Compound	Space group	System	Theory	Remark	Result
CaAg6Ge2	P4/mmm, No. 123	-	HSE06	-	V/N 19.5 Å³/atom
Cu2ZnGeS2Te2	C2, No. 5	-	SevenNet-l3i5 (machine-learned potential)	-	lowest zone-centre optic mode frequency (negative when imaginary) 57.27 cm⁻¹
strontium hexafluorozirconate	Fm-3m, No. 225	-	PET-OMat-S (machine-learned potential)	without LO-TO splitting	highest Γ-point phonon frequency 601 cm⁻¹
TaCo	Cmcm, No. 63	-	PBEsol	-	compression modulus 249 GPa
TaPt	Pm-3m, No. 221	-	WC	-	R at 589 nm 80.97 %; refractive index at 589 nm 0.655; k at 589 nm 3.320; refractive index at 193 nm 1.679; k at 193 nm 2.603
ordered GeSe0.5Te0.5	Pmn2_1, No. 31	-	GW (G0W0 from PBEsol)	-	theoretical minimum direct band gap 0.916 eV
AuPb	P2_1/m, No. 11	in the AuSn lattice	rMS-RPBEl	-	average DOS within approximately ±0.2 eV of the Fermi level 0.366 states/eV per atom; mean Fermi speed 9.791 10⁵ m/s
ordered Mo0.375W0.625	Im-3m, No. 229	in the Nb3W5 lattice	HSE03+SOC	-	theoretical Eg 0.00 eV